Task: estimate the DFT-HSE06 result for a nitrogen–oxygen defect pair (Nᵢ–Oᵢ) in 4H-SiC (lowest-energy structure taken separately for each charge) (remark: not checked against measurements).
Answer: P_min (q = -1, E_F at VBM), lowest principal value of the elastic dipole tensor P_ij (P > 0 for expansion) 16.0 eV, median eigenvalue of P_ij for q = -1 and E_F = E_v (positive = lattice expansion) 17.1 eV and largest elastic dipole eigenvalue at charge -1, Fermi energy at the valence-band maximum (positive if the lattice expands) 40.0 eV

Q: What does DFT-HSE06 give for a titanium–vacancy defect pair (TiHf–VHf) in Hf1 O2 [Pca2₁] (in the lowest-lying minimum on its diffusion path) (remark: a rival form or path lies close; not checked against measurements)?
A: The P_min (q = -4, E_F at VBM), lowest principal value of the elastic dipole tensor P_ij (P > 0 for expansion) is 5.4 eV, the median eigenvalue of P_ij for q = -4 and E_F = E_v (positive = lattice expansion) is 12.2 eV and the largest elastic dipole eigenvalue at charge -4, Fermi energy at the valence-band maximum (positive if the lattice expands) is 17.0 eV.

Q: What does DFT-r2SCAN give for antimony in an interstitial position (Sbᵢ) in Al1 N1 (in the lowest-lying minimum on its diffusion path) (remark: depends on the cell's size; a rival form or path lies close; not checked against measurements)?
A: The P_min (q = -1, E_F at VBM), lowest principal value of the elastic dipole tensor P_ij (P > 0 for expansion) is 31.6 eV, the median eigenvalue of P_ij for q = -1 and E_F = E_v (positive = lattice expansion) is 38.6 eV and the largest elastic dipole eigenvalue at charge -1, Fermi energy at the valence-band maximum (positive if the lattice expands) is 47.0 eV.

Q: What does DFT-r2SCAN give for a carbon–nitrogen defect pair (Cᵢ–Nᵢ) in Si (lowest-energy structure taken separately for each charge)?
A: The P_min (q = -1, E_F at VBM), lowest principal value of the elastic dipole tensor P_ij (P > 0 for expansion) is -1.8 eV, the median eigenvalue of P_ij for q = -1 and E_F = E_v (positive = lattice expansion) is 4.2 eV and the largest elastic dipole eigenvalue at charge -1, Fermi energy at the valence-band maximum (positive if the lattice expands) is 25.2 eV.